Simulation summary

| Crystal | Symmetry | Method | Theoretical density [g/cm3] | Energy above the convex hull of competing phases [meV/atom] | Cohesive energy (E_coh) [eV/atom] |
|---|---|---|---|---|---|
| Be13C5N2 | P4/mmm | DFT-r2SCAN | 2.35 | 37 | 5.34 |